Relaxed structures from a DFT study of the aqueous cleavage of the Si-N bond of Si(OH)3-N(SiH3)2 (a cluster model of silicon nitride) by H2F3⁻; 3 further explicit waters

They can include metastable forms and fragments. Learned potentials proposed many of the starting structures.

An intermediate (3 F, 17 H, 1 N, 6 O and 3 Si atoms, charge -1, singlet), relaxed in B3LYP-D4 in a continuum of water:
30
pbc="F F F"
O -1.927 0.426 1.744
Si -0.816 0.465 0.41
O -1.461 -0.989 -0.188
O 0.52 0.461 1.453
N -1.392 1.99 -0.249
Si -2.895 2.621 0.357
Si -0.488 2.805 -1.491
F 3.799 -1.353 0.579
F 0.337 0.354 -0.954
F 1.5 -3.409 -1.901
O 2.577 -1.006 -1.456
O 0.12 -3.155 -0.004
O 1.544 -2.11 2.018
H -1.646 0.935 2.516
H -2.214 -1.284 0.346
H 1.361 0.634 1.003
H -2.826 3.116 1.757
H -3.26 3.792 -0.485
H -4.019 1.659 0.246
H -1.056 4.172 -1.643
H -0.57 2.164 -2.828
H 0.942 2.981 -1.134
H 1.105 -1.231 1.985
H 2.238 -1.894 -1.726
H 3.275 -1.191 -0.303
H 1.767 -0.477 -1.263
H -0.485 -2.377 -0.157
H 0.854 -3.305 -1.023
H 2.424 -1.931 1.626
H 0.691 -2.862 0.765
